Relaxed structures from a DFT study of W on Si's site at the Si core of the basal 90° Shockley partial in SiC (P63mc)

They can include metastable forms and reference structures, such as a clean host or a free molecule. Learned potentials proposed many of the starting structures, and made any amorphous part.

The defect in the dipole's cell (C448Si447W, charge -2), relaxed in r2SCAN:
896
Lattice="19.5527 -20.1928 -1.5565 17.7566 20.1928 1.5522 0 0 12.3107" pbc="T T T"
Si 8.973 -2.386 -0.185
C 8.888 -5.502 -0.062
C 17.584 -17.959 -0.011
Si 19.371 -17.34 -0.008
C 19.46 -15.447 -0.009
Si 15.956 -14.771 -0.009
Si 21.246 -14.825 -0.011
C 15.984 -12.884 -0.009
C 21.286 -12.924 -0.014
Si 14.214 -12.262 -0.01
Si 19.516 -12.286 -0.012
Si 24.854 -12.316 -0.021
C 14.209 -10.388 -0.01
C 19.521 -10.396 -0.012
C 24.863 -10.411 -0.017
Si 12.43 -9.785 -0.012
Si 17.744 -9.761 -0.01
Si 23.079 -9.767 -0.014
Si 28.432 -9.768 -0.02
C 12.412 -7.909 -0.018
C 17.719 -7.869 -0.01
C 23.062 -7.867 -0.012
C 28.439 -7.849 -0.016
Si 8.882 -7.352 -0.034
Si 14.171 -7.278 -0.011
Si 19.489 -7.24 -0.01
Si 24.843 -7.225 -0.011
Si 30.229 -7.211 -0.024
C 14.129 -5.401 -0.008
C 19.433 -5.352 -0.008
C 24.799 -5.34 -0.008
C 30.254 -5.307 -0.032
Si 10.643 -4.886 -0.018
Si 5.405 -4.813 -0.021
Si 15.875 -4.745 -0.006
Si 21.201 -4.709 -0.01
Si 26.585 -4.681 -0.01
Si 32.063 -4.679 -0.015
C 10.652 -3.054 -0.008
C 5.487 -2.926 -0.018
C 15.774 -2.855 0.002
C 21.084 -2.816 -0.011
C 26.474 -2.826 0.004
C 32.141 -2.774 -0.018
Si 13.991 -2.253 0.004
Si 3.785 -2.239 0.011
Si 19.273 -2.199 -0.004
Si 24.659 -2.141 -0.003
Si 30.314 -2.094 -0.022
C 13.788 -0.365 0.029
C 19.064 -0.314 0.003
C 24.321 -0.262 -0.013
C 36.005 -0.3 -0.002
C 4.053 -0.347 0.072
Si 5.93 0.241 0.123
Si 11.995 0.228 0.072
W 27.619 0.259 0.582
Si 9.407 0.203 1.202
C 8.07 -3.027 1.363
Si 25.252 0.506 1.449
C 8.971 2.093 1.413
C 20.234 -17.979 1.534
C 22.123 -15.469 1.53
C 16.818 -15.42 1.53
Si 23.922 -14.855 1.522
Si 18.591 -14.804 1.529
C 13.333 -12.862 1.531
C 18.63 -12.908 1.528
C 23.955 -12.946 1.521
Si 16.864 -12.271 1.529
Si 22.18 -12.3 1.526
C 11.551 -10.401 1.528
C 16.863 -10.389 1.529
C 22.189 -10.404 1.527
C 27.539 -10.421 1.519
Si 9.773 -9.805 1.525
Si 15.087 -9.769 1.529
Si 20.408 -9.763 1.528
Si 25.758 -9.765 1.523
C 9.764 -7.938 1.512
C 15.063 -7.886 1.527
C 20.386 -7.866 1.53
C 25.755 -7.854 1.526
Si 11.529 -7.322 1.527
Si 16.825 -7.252 1.53
Si 22.164 -7.232 1.528
Si 27.542 -7.2 1.527
C 6.254 -5.455 1.516
C 11.508 -5.46 1.53
C 16.771 -5.368 1.533
C 22.11 -5.341 1.53
C 27.538 -5.298 1.529
Si 8.027 -4.877 1.458
Si 13.242 -4.784 1.53
Si 18.528 -4.725 1.532
Si 23.889 -4.691 1.528
Si 29.367 -4.667 1.517
C 2.884 -2.871 1.542
C 13.167 -2.893 1.542
C 18.413 -2.833 1.535
C 23.77 -2.796 1.528
C 29.423 -2.8 1.503
Si 6.37 -2.359 1.527
Si 11.396 -2.31 1.527
Si 16.615 -2.216 1.543
Si 21.951 -2.181 1.531
Si 27.569 -2.157 1.478
Si 33.086 -2.165 1.526
C 21.713 -0.298 1.534
C 33.348 -0.27 1.506
Si 19.917 0.325 1.542
Si 35.149 0.341 1.527
Si 29.911 0.567 1.524
C 19.738 2.219 1.544
Si 5.183 2.794 1.544
Si 10.757 2.756 1.515
Si 16.163 2.82 1.547
Si 21.49 2.858 1.543
Si 31.891 2.951 1.549
C 5.251 4.692 1.535
C 10.692 4.657 1.53
C 16.073 4.711 1.543
C 21.405 4.747 1.548
C 31.951 4.828 1.546
Si 7.058 5.304 1.508
Si 12.474 5.314 1.539
Si 17.846 5.353 1.544
Si 28.431 5.462 1.548
C 7.079 7.222 1.525
C 12.447 7.223 1.54
C 17.801 7.25 1.544
C 23.123 7.281 1.549
C 28.43 7.334 1.546
Si 10.657 7.851 1.536
Si 16.016 7.87 1.543
Si 21.348 7.883 1.546
C 10.659 9.765 1.539
C 16.007 9.765 1.543
C 21.33 9.764 1.543
C 26.645 9.781 1.54
Si 14.228 10.404 1.542
Si 19.559 10.395 1.544
Si 24.869 10.382 1.541
C 14.248 12.31 1.545
C 19.57 12.287 1.544
C 24.865 12.252 1.536
Si 16.034 12.933 1.545
Si 21.345 12.898 1.542
C 16.088 14.827 1.548
C 21.386 14.781 1.543
Si 17.883 15.452 1.549
C 11.157 -0.42 1.593
C 1.342 -0.317 1.552
C 16.397 -0.33 1.56
Si 3.148 0.301 1.568
Si 14.578 0.285 1.584
C 3.355 2.192 1.552
C 14.388 2.178 1.551
C 24.939 2.362 1.561
C 30.142 2.417 1.565
Si 26.706 2.925 1.569
C 26.681 4.83 1.578
Si 23.162 5.395 1.553
Si 26.655 7.915 1.55
C 17.997 17.348 1.556
Si 16.242 17.997 1.554
C 6.744 -0.524 1.759
C 28.131 -0.505 2.22
C 8.277 -0.527 2.471
Si 8.807 -2.358 2.906
Si 8.882 -7.339 3.046
C 8.877 -5.477 3.021
Si 24.686 -2.133 3.039
Si 30.323 -2.074 3.034
C 24.425 -0.244 3.015
C 30.773 -0.196 3.006
Si 32.536 0.383 3.047
Si 7.944 2.717 2.972
C 7.957 4.637 3.025
C 17.581 -17.959 3.069
Si 19.368 -17.34 3.071
C 19.458 -15.447 3.069
Si 15.957 -14.771 3.069
Si 21.244 -14.824 3.067
C 15.984 -12.886 3.069
C 21.285 -12.924 3.065
Si 14.212 -12.268 3.071
Si 19.514 -12.286 3.068
Si 24.856 -12.317 3.057
C 14.21 -10.394 3.069
C 19.521 -10.396 3.068
C 24.865 -10.41 3.063
Si 12.433 -9.789 3.066
Si 17.743 -9.762 3.069
Si 23.083 -9.763 3.065
Si 28.431 -9.765 3.061
C 12.418 -7.92 3.061
C 17.719 -7.87 3.069
C 23.069 -7.858 3.066
C 28.438 -7.845 3.068
Si 14.174 -7.279 3.065
Si 19.489 -7.24 3.069
Si 24.852 -7.211 3.064
Si 30.227 -7.207 3.071
C 14.132 -5.402 3.065
C 19.432 -5.353 3.071
C 24.817 -5.316 3.066
C 30.25 -5.3 3.077
Si 5.406 -4.819 3.065
Si 10.616 -4.83 3.05
Si 15.875 -4.743 3.072
Si 21.2 -4.71 3.069
Si 32.062 -4.678 3.067
Si 26.604 -4.637 3.064
C 5.493 -2.941 3.073
C 10.574 -2.934 3.057
C 15.771 -2.851 3.079
C 21.08 -2.819 3.07
C 32.14 -2.778 3.071
C 26.533 -2.739 3.054
Si 3.78 -2.249 3.081
Si 13.982 -2.246 3.086
Si 19.271 -2.2 3.075
C 3.971 -0.351 3.111
C 13.702 -0.364 3.141
C 19.055 -0.315 3.073
C 35.996 -0.298 3.075
Si 5.764 0.239 3.147
Si 0.497 0.322 3.094
Si 17.259 0.31 3.086
Si 22.587 0.351 3.05
C 6.07 2.128 3.067
C 11.667 2.119 3.086
C 17.078 2.204 3.083
C 22.37 2.243 3.085
C 32.725 2.279 3.081
Si 2.487 2.829 3.093
Si 13.46 2.782 3.09
Si 18.838 2.84 3.08
Si 24.097 2.917 3.095
Si 34.492 2.88 3.08
Si 29.296 3.036 3.106
C 13.382 4.68 3.08
C 18.748 4.729 3.082
C 24.041 4.797 3.102
C 29.31 4.884 3.093
Si 9.762 5.276 3.064
Si 15.163 5.334 3.083
Si 20.511 5.369 3.084
Si 25.798 5.435 3.1
Si 31.08 5.456 3.084
C 9.761 7.202 3.073
C 15.125 7.238 3.082
C 20.466 7.261 3.084
C 25.774 7.312 3.092
Si 7.979 7.858 3.067
Si 13.336 7.86 3.081
Si 18.688 7.876 3.082
Si 24 7.899 3.087
Si 29.312 7.925 3.084
C 13.333 9.765 3.081
C 18.672 9.765 3.082
C 23.984 9.77 3.081
Si 11.552 10.418 3.078
Si 16.898 10.4 3.082
Si 22.213 10.388 3.082
C 11.565 12.337 3.081
C 16.916 12.299 3.083
C 22.215 12.271 3.081
Si 18.696 12.919 3.083
Si 23.989 12.868 3.074
Si 13.358 12.958 3.081
C 18.749 14.809 3.086
C 13.4 14.858 3.083
Si 20.533 15.427 3.085
Si 15.207 15.474 3.086
C 15.312 17.373 3.089
Si 18.904 17.98 3.095
Si 11.825 0.22 3.188
C 27.558 2.393 3.177
Si 27.896 0.6 3.624
Si 8.339 0.212 4.294
C 8.056 -3.006 4.497
Si 29.992 0.57 4.524
C 8.798 2.079 4.503
C 20.233 -17.978 4.609
Si 22.038 -17.361 4.612
C 22.123 -15.467 4.604
C 16.811 -15.428 4.609
Si 23.921 -14.853 4.597
Si 18.587 -14.808 4.609
C 13.326 -12.879 4.61
C 18.627 -12.911 4.607
C 23.955 -12.944 4.597
Si 16.86 -12.276 4.609
Si 22.18 -12.298 4.603
C 11.552 -10.402 4.606
C 16.862 -10.392 4.609
C 22.19 -10.4 4.605
C 27.538 -10.42 4.596
Si 9.774 -9.805 4.6
Si 15.086 -9.768 4.607
Si 20.41 -9.761 4.606
Si 25.76 -9.759 4.601
C 9.765 -7.94 4.585
C 15.062 -7.884 4.606
C 20.39 -7.862 4.607
C 25.758 -7.841 4.605
Si 11.528 -7.319 4.59
Si 16.824 -7.252 4.608
Si 22.169 -7.225 4.606
Si 27.543 -7.183 4.606
C 6.255 -5.461 4.598
C 11.506 -5.454 4.583
C 16.77 -5.367 4.61
C 22.12 -5.331 4.608
C 27.53 -5.26 4.615
Si 8.018 -4.868 4.557
Si 13.248 -4.795 4.604
Si 18.527 -4.724 4.61
Si 23.902 -4.673 4.603
Si 29.329 -4.602 4.599
C 2.886 -2.865 4.621
C 13.181 -2.915 4.614
C 18.412 -2.832 4.614
C 23.802 -2.774 4.6
C 29.324 -2.632 4.599
Si 11.415 -2.363 4.627
Si 6.374 -2.3 4.609
Si 16.616 -2.215 4.618
Si 21.956 -2.175 4.604
Si 33.101 -2.166 4.597
Si 27.371 -2.061 4.623
C 1.356 -0.317 4.642
C 16.41 -0.33 4.625
C 21.701 -0.294 4.583
C 33.348 -0.271 4.601
Si 14.602 0.287 4.641
Si 19.906 0.325 4.603
Si 35.147 0.342 4.615
Si 25.116 0.382 4.618
C 3.369 2.186 4.635
C 14.404 2.18 4.624
C 19.729 2.219 4.619
C 24.966 2.289 4.64
C 30.165 2.423 4.637
Si 10.688 2.683 4.599
Si 5.203 2.779 4.628
Si 16.171 2.823 4.622
Si 21.478 2.86 4.617
Si 31.906 2.956 4.624
C 10.659 4.616 4.61
C 5.258 4.682 4.615
C 16.078 4.713 4.62
C 21.4 4.749 4.623
C 31.953 4.829 4.623
Si 7.066 5.29 4.587
Si 12.457 5.294 4.616
Si 17.848 5.354 4.621
Si 23.152 5.411 4.627
Si 28.429 5.459 4.637
C 7.082 7.214 4.603
C 12.439 7.213 4.617
C 17.802 7.251 4.621
C 23.118 7.29 4.626
C 28.429 7.33 4.629
Si 10.655 7.852 4.613
Si 16.018 7.87 4.62
Si 21.345 7.887 4.623
Si 26.652 7.915 4.628
C 10.658 9.766 4.616
C 16.007 9.765 4.62
C 21.328 9.767 4.621
C 26.644 9.78 4.617
Si 14.229 10.407 4.618
Si 19.558 10.396 4.621
Si 24.869 10.384 4.618
C 14.248 12.313 4.619
C 19.569 12.287 4.622
C 24.866 12.257 4.613
Si 16.035 12.934 4.621
Si 21.344 12.897 4.62
C 16.088 14.828 4.623
C 21.385 14.779 4.621
Si 17.883 15.453 4.625
C 17.996 17.351 4.632
Si 16.239 17.998 4.628
C 6.593 -0.404 4.688
Si 3.175 0.296 4.667
Si 26.678 2.986 4.682
C 26.666 4.849 4.658
C 11.027 -0.534 4.838
C 26.864 -0.235 4.873
C 9.483 -0.555 5.513
Si 8.973 -2.386 5.971
C 17.585 -17.962 6.145
Si 19.371 -17.342 6.148
C 19.46 -15.448 6.146
Si 15.941 -14.791 6.146
Si 21.246 -14.825 6.145
C 15.974 -12.898 6.145
C 21.286 -12.924 6.142
Si 14.207 -12.269 6.146
Si 19.515 -12.287 6.144
Si 24.854 -12.314 6.134
C 14.207 -10.394 6.144
C 19.522 -10.395 6.144
C 24.865 -10.406 6.139
Si 12.43 -9.785 6.143
Si 17.744 -9.761 6.145
Si 23.084 -9.758 6.142
Si 28.433 -9.765 6.135
C 12.412 -7.91 6.138
C 17.72 -7.869 6.146
C 23.074 -7.85 6.145
C 28.441 -7.844 6.139
Si 8.882 -7.352 6.121
Si 14.171 -7.278 6.144
Si 19.49 -7.239 6.146
Si 24.858 -7.201 6.144
Si 30.231 -7.206 6.132
C 8.888 -5.502 6.093
C 14.129 -5.4 6.147
C 19.434 -5.35 6.148
C 24.826 -5.295 6.149
C 30.256 -5.294 6.126
Si 10.643 -4.886 6.137
Si 5.405 -4.813 6.135
Si 15.875 -4.745 6.15
Si 21.203 -4.706 6.146
Si 32.072 -4.686 6.138
C 10.652 -3.054 6.147
C 5.487 -2.926 6.137
C 21.083 -2.812 6.145
C 32.158 -2.782 6.136
Si 30.364 -2.106 6.119
C 24.233 -0.262 6.124
C 36.004 -0.301 6.149
C 30.672 -0.214 6.1
Si 22.496 0.346 6.139
Si 32.501 0.375 6.133
C 11.694 2.12 6.142
Si 7.955 2.72 6.091
C 7.961 4.64 6.125
Si 9.762 5.28 6.144
Si 7.979 7.859 6.144
Si 26.618 -4.619 6.174
C 15.774 -2.854 6.157
C 26.565 -2.693 6.221
Si 13.991 -2.252 6.16
Si 3.785 -2.239 6.166
Si 19.271 -2.197 6.151
Si 24.649 -2.121 6.166
C 13.789 -0.365 6.184
C 4.053 -0.347 6.227
C 19.059 -0.312 6.155
Si 11.995 0.229 6.227
Si 0.492 0.323 6.168
Si 17.25 0.311 6.167
C 6.101 2.137 6.184
C 17.075 2.204 6.164
C 22.351 2.245 6.156
C 32.71 2.265 6.162
C 27.517 2.356 6.235
Si 13.472 2.794 6.154
Si 18.836 2.838 6.161
Si 24.075 2.932 6.16
Si 34.485 2.872 6.162
Si 29.271 2.955 6.185
C 13.387 4.686 6.156
C 18.747 4.728 6.161
C 24.031 4.806 6.163
C 29.297 4.833 6.175
Si 15.167 5.337 6.157
Si 20.51 5.369 6.163
Si 25.786 5.447 6.185
Si 31.066 5.433 6.163
C 9.761 7.205 6.151
C 15.127 7.239 6.158
C 20.466 7.261 6.162
C 25.77 7.318 6.171
Si 13.337 7.859 6.155
Si 18.687 7.876 6.161
Si 23.996 7.902 6.165
Si 29.312 7.926 6.164
C 13.335 9.763 6.156
C 18.672 9.765 6.16
C 23.983 9.773 6.158
Si 11.555 10.413 6.155
Si 16.898 10.4 6.159
Si 22.211 10.389 6.159
C 11.572 12.326 6.158
C 16.916 12.299 6.16
C 22.215 12.271 6.158
Si 18.696 12.919 6.161
Si 23.989 12.865 6.153
Si 13.362 12.954 6.158
C 18.749 14.81 6.163
C 13.407 14.853 6.159
Si 20.534 15.43 6.163
Si 15.211 15.472 6.162
C 15.32 17.37 6.165
Si 18.905 17.98 6.174
Si 5.93 0.241 6.278
Si 27.157 0.535 6.569
Si 9.408 0.204 7.358
C 8.07 -3.027 7.518
Si 8.027 -4.877 7.613
Si 25.071 0.532 7.594
C 8.971 2.093 7.568
C 20.235 -17.98 7.69
C 22.123 -15.469 7.685
C 16.812 -15.427 7.684
Si 23.922 -14.855 7.677
Si 18.587 -14.807 7.683
C 13.33 -12.873 7.686
C 18.626 -12.91 7.682
C 23.955 -12.945 7.675
Si 16.859 -12.277 7.683
Si 22.18 -12.298 7.68
C 11.552 -10.401 7.683
C 16.862 -10.393 7.682
C 22.191 -10.399 7.681
C 27.539 -10.419 7.673
Si 9.773 -9.805 7.681
Si 15.086 -9.77 7.683
Si 20.41 -9.761 7.683
Si 25.76 -9.759 7.678
C 9.764 -7.938 7.668
C 15.063 -7.886 7.681
C 20.39 -7.863 7.684
C 25.76 -7.842 7.681
Si 11.529 -7.322 7.682
Si 16.825 -7.252 7.684
Si 22.168 -7.226 7.684
Si 27.549 -7.193 7.681
C 6.254 -5.455 7.671
C 11.508 -5.46 7.685
C 16.771 -5.367 7.687
C 22.116 -5.334 7.685
C 27.556 -5.284 7.688
Si 13.241 -4.784 7.686
Si 18.528 -4.723 7.687
Si 23.894 -4.676 7.688
Si 29.379 -4.659 7.68
C 2.883 -2.871 7.697
C 13.167 -2.893 7.698
C 18.412 -2.831 7.691
C 23.773 -2.786 7.69
C 29.453 -2.764 7.681
Si 6.37 -2.359 7.682
Si 11.396 -2.31 7.682
Si 16.614 -2.215 7.698
Si 21.945 -2.175 7.69
Si 33.106 -2.171 7.682
C 11.157 -0.42 7.748
C 1.341 -0.317 7.707
C 16.398 -0.329 7.717
C 21.688 -0.293 7.693
C 33.362 -0.277 7.666
Si 3.148 0.301 7.724
Si 14.578 0.285 7.74
Si 19.902 0.326 7.7
Si 35.156 0.338 7.685
Si 29.929 0.394 7.689
C 3.355 2.191 7.707
C 14.388 2.178 7.706
C 19.731 2.22 7.7
C 30.091 2.294 7.719
C 24.91 2.393 7.714
Si 5.183 2.793 7.7
Si 10.757 2.756 7.671
Si 16.163 2.82 7.703
Si 21.481 2.86 7.702
Si 31.86 2.898 7.704
C 5.252 4.692 7.691
C 10.692 4.657 7.685
C 16.074 4.711 7.699
C 21.401 4.749 7.704
C 31.926 4.788 7.701
C 26.667 4.855 7.731
Si 7.058 5.304 7.663
Si 12.474 5.314 7.694
Si 17.847 5.353 7.7
Si 23.154 5.402 7.711
Si 28.428 5.462 7.71
C 7.079 7.223 7.68
C 12.447 7.224 7.695
C 17.801 7.25 7.7
C 23.12 7.285 7.705
C 28.428 7.332 7.701
Si 10.657 7.852 7.691
Si 16.017 7.87 7.698
Si 21.345 7.885 7.702
Si 26.652 7.92 7.706
C 10.659 9.766 7.694
C 16.007 9.765 7.698
C 21.328 9.766 7.699
C 26.645 9.783 7.695
Si 14.229 10.404 7.696
Si 19.558 10.396 7.699
Si 24.868 10.383 7.697
C 14.249 12.31 7.697
C 19.569 12.288 7.699
C 24.865 12.253 7.691
Si 16.035 12.933 7.699
Si 21.344 12.898 7.697
C 16.089 14.827 7.701
C 21.386 14.781 7.698
Si 17.883 15.451 7.703
C 17.997 17.348 7.709
Si 16.243 17.997 7.705
Si 27.652 -2.102 7.754
Si 26.666 2.992 7.765
C 6.744 -0.524 7.914
C 28.175 -0.246 7.886
C 8.277 -0.527 8.626
Si 8.807 -2.358 9.061
Si 7.944 2.717 9.127
C 17.579 -17.96 9.223
Si 19.367 -17.341 9.226
C 19.457 -15.447 9.223
Si 15.954 -14.775 9.224
Si 21.243 -14.824 9.221
C 15.983 -12.888 9.223
C 21.284 -12.924 9.218
Si 14.213 -12.267 9.224
Si 19.514 -12.287 9.221
Si 24.856 -12.317 9.211
C 14.21 -10.393 9.222
C 19.521 -10.396 9.221
C 24.866 -10.409 9.215
Si 12.433 -9.789 9.221
Si 17.743 -9.762 9.222
Si 23.084 -9.761 9.22
Si 28.433 -9.768 9.214
C 12.418 -7.92 9.216
C 17.719 -7.87 9.223
C 23.073 -7.854 9.222
C 28.442 -7.85 9.218
Si 8.882 -7.339 9.202
Si 14.173 -7.279 9.219
Si 19.489 -7.24 9.223
Si 24.857 -7.205 9.222
Si 30.231 -7.21 9.224
C 8.876 -5.478 9.176
C 14.132 -5.402 9.22
C 19.432 -5.352 9.225
C 24.826 -5.303 9.221
C 30.259 -5.299 9.231
Si 5.405 -4.819 9.221
Si 10.616 -4.83 9.206
Si 15.875 -4.743 9.227
Si 21.2 -4.708 9.225
Si 32.078 -4.695 9.226
Si 26.619 -4.627 9.217
C 5.493 -2.941 9.229
C 10.574 -2.934 9.212
C 15.77 -2.85 9.234
C 21.077 -2.817 9.226
C 32.176 -2.801 9.232
C 26.571 -2.72 9.211
Si 3.78 -2.249 9.236
Si 13.982 -2.246 9.242
Si 19.269 -2.199 9.231
Si 24.692 -2.121 9.203
Si 30.395 -2.116 9.23
C 19.057 -0.314 9.238
C 35.998 -0.3 9.236
C 24.387 -0.239 9.177
C 30.81 -0.248 9.187
Si 17.259 0.311 9.246
Si 22.566 0.351 9.215
Si 32.551 0.364 9.217
C 6.07 2.128 9.223
C 11.667 2.119 9.242
C 17.078 2.204 9.24
C 22.361 2.244 9.242
C 32.716 2.262 9.236
Si 2.488 2.828 9.249
Si 13.46 2.782 9.246
Si 18.838 2.84 9.239
Si 34.486 2.874 9.234
C 7.957 4.637 9.18
C 13.382 4.679 9.236
C 18.748 4.729 9.239
C 29.305 4.858 9.241
Si 9.762 5.276 9.219
Si 15.164 5.334 9.238
Si 20.511 5.369 9.243
Si 31.071 5.441 9.241
C 9.76 7.202 9.229
C 15.125 7.237 9.237
C 20.466 7.261 9.241
C 25.77 7.321 9.246
Si 7.979 7.858 9.222
Si 13.336 7.86 9.236
Si 18.688 7.876 9.239
Si 23.996 7.903 9.244
Si 29.312 7.925 9.24
C 13.333 9.765 9.236
C 18.672 9.765 9.238
C 23.983 9.773 9.237
Si 11.553 10.417 9.233
Si 16.898 10.4 9.237
Si 22.211 10.39 9.237
C 11.568 12.337 9.234
C 16.916 12.299 9.238
C 22.215 12.272 9.236
Si 18.696 12.919 9.239
Si 23.989 12.868 9.23
Si 13.361 12.953 9.235
C 18.748 14.809 9.241
C 13.407 14.851 9.236
Si 20.533 15.427 9.24
Si 15.213 15.47 9.24
C 15.322 17.368 9.243
Si 18.903 17.979 9.25
C 3.97 -0.351 9.266
C 13.703 -0.364 9.297
Si 5.764 0.238 9.302
Si 11.825 0.22 9.343
Si 0.498 0.321 9.251
C 27.532 2.377 9.299
Si 24.084 2.927 9.271
Si 29.277 2.998 9.256
C 24.034 4.805 9.259
Si 25.787 5.45 9.267
Si 27.846 0.551 9.595
Si 8.339 0.212 10.449
Si 29.946 0.555 10.645
C 9.765 -7.941 10.74
Si 11.528 -7.32 10.746
C 11.506 -5.454 10.738
Si 8.018 -4.868 10.712
C 8.056 -3.006 10.652
C 23.794 -2.777 10.748
C 29.329 -2.65 10.748
C 8.798 2.079 10.658
Si 7.066 5.29 10.742
C 20.233 -17.978 10.764
Si 22.037 -17.361 10.767
C 22.122 -15.467 10.759
C 16.814 -15.424 10.763
Si 23.921 -14.853 10.751
Si 18.589 -14.806 10.762
C 13.334 -12.865 10.764
C 18.629 -12.909 10.761
C 23.955 -12.945 10.75
Si 16.863 -12.272 10.762
Si 22.179 -12.3 10.756
C 11.552 -10.401 10.76
C 16.863 -10.389 10.761
C 22.189 -10.403 10.757
C 27.539 -10.422 10.751
Si 9.774 -9.806 10.756
Si 15.086 -9.767 10.761
Si 20.409 -9.762 10.76
Si 25.759 -9.763 10.755
C 15.062 -7.884 10.76
C 20.388 -7.864 10.761
C 25.756 -7.849 10.759
Si 16.824 -7.252 10.762
Si 22.167 -7.228 10.761
Si 27.544 -7.195 10.756
C 6.255 -5.462 10.753
C 16.77 -5.368 10.765
C 22.117 -5.334 10.761
C 27.534 -5.286 10.757
Si 13.248 -4.795 10.76
Si 18.527 -4.725 10.765
Si 23.9 -4.678 10.761
Si 29.328 -4.611 10.757
C 2.886 -2.865 10.777
C 13.181 -2.915 10.769
C 18.411 -2.833 10.77
Si 11.415 -2.363 10.782
Si 6.374 -2.3 10.765
Si 16.616 -2.216 10.774
Si 21.959 -2.177 10.758
Si 33.107 -2.169 10.771
Si 27.36 -2.056 10.848
C 6.593 -0.404 10.843
C 1.357 -0.317 10.799
C 16.41 -0.33 10.782
C 21.719 -0.295 10.758
C 26.855 -0.288 10.849
C 33.351 -0.274 10.773
Si 3.176 0.296 10.823
Si 14.603 0.287 10.798
Si 19.917 0.325 10.77
Si 35.148 0.341 10.778
Si 25.167 0.389 10.772
C 3.369 2.186 10.791
C 14.404 2.18 10.78
C 19.732 2.218 10.778
C 24.972 2.29 10.788
C 30.154 2.404 10.78
Si 10.688 2.683 10.754
Si 5.203 2.779 10.783
Si 16.171 2.823 10.778
Si 21.482 2.857 10.782
Si 31.894 2.946 10.777
Si 26.695 2.972 10.846
C 10.659 4.616 10.765
C 5.259 4.682 10.77
C 16.078 4.713 10.776
C 21.402 4.748 10.782
C 31.95 4.823 10.777
C 26.666 4.851 10.795
Si 12.457 5.294 10.771
Si 17.849 5.354 10.778
Si 23.154 5.409 10.791
Si 28.429 5.457 10.79
C 7.082 7.215 10.757
C 12.439 7.212 10.772
C 17.803 7.251 10.777
C 23.119 7.29 10.784
C 28.43 7.331 10.778
Si 10.655 7.851 10.768
Si 16.018 7.87 10.776
Si 21.345 7.887 10.78
Si 26.653 7.914 10.784
C 10.659 9.764 10.77
C 16.008 9.765 10.775
C 21.328 9.767 10.777
C 26.644 9.779 10.773
Si 14.229 10.406 10.774
Si 19.558 10.396 10.777
Si 24.869 10.384 10.774
C 14.249 12.311 10.775
C 19.569 12.287 10.777
C 24.866 12.257 10.768
Si 16.035 12.933 10.777
Si 21.344 12.897 10.776
C 16.09 14.827 10.78
C 21.385 14.779 10.777
Si 17.884 15.452 10.781
C 17.998 17.35 10.788
Si 16.242 17.997 10.787
C 11.026 -0.534 10.993
C 9.483 -0.555 11.669
Si 7.955 2.72 12.246
C 30.62 -0.201 12.258
Si 0.492 0.323 12.325
Si 17.253 0.31 12.324
Si 22.556 0.345 12.307
Si 32.477 0.387 12.292
C 6.101 2.137 12.339
C 11.693 2.12 12.298
C 17.076 2.203 12.32
C 22.368 2.242 12.315
C 32.709 2.275 12.316
C 27.552 2.4 12.341
Si 13.472 2.793 12.309
Si 18.839 2.837 12.318
Si 24.102 2.914 12.322
Si 34.485 2.876 12.315
Si 29.267 2.989 12.326
C 7.961 4.64 12.28
C 13.387 4.686 12.311
C 18.748 4.728 12.317
C 24.041 4.796 12.321
C 29.316 4.866 12.322
Si 9.762 5.28 12.299
Si 15.166 5.337 12.313
Si 20.512 5.368 12.32
Si 25.801 5.43 12.342
Si 31.076 5.45 12.318
C 9.761 7.204 12.306
C 15.127 7.239 12.313
C 20.466 7.26 12.318
C 25.775 7.309 12.327
Si 7.979 7.858 12.3
Si 13.337 7.858 12.31
Si 18.688 7.876 12.317
Si 24.001 7.898 12.322
Si 29.314 7.925 12.317
C 13.335 9.762 12.311
C 18.672 9.765 12.316
C 23.985 9.77 12.314
Si 11.555 10.411 12.31
Si 16.898 10.4 12.315
Si 22.213 10.388 12.315
C 11.573 12.323 12.312
C 16.916 12.299 12.316
C 22.216 12.27 12.313
Si 18.696 12.919 12.317
Si 23.99 12.865 12.309
Si 13.362 12.952 12.317
C 13.41 14.849 12.32
C 18.748 14.81 12.319
Si 20.534 15.43 12.319
Si 15.213 15.471 12.32
C 15.324 17.369 12.325
Si 18.905 17.98 12.331
